Ba2Sc2O5 [P4/mmm], at 6 GPa / MS2 (remark: doubtful) / hole mass (harmonic mean over directions) 1.096 m_e
Sc4RhCo2Ag [R-3m, #166] / PBEsol / energy of formation -0.5 eV per atom
Ca2GdIr [Cmcm, #63] / r²SCAN+SOC / net moment 1.8 μB per atom
ScInSe3 [R3m, #160] / PET-OMAD-S+D3(BJ) (machine-learned potential) / shear modulus (Hill average) 19.26 GPa / Young's modulus (Hill average) 50.88 GPa / elastic constant C11 78.21 GPa / elastic constant C12 33.69 GPa / elastic constant C13 30.70 GPa / elastic constant C33 80.16 GPa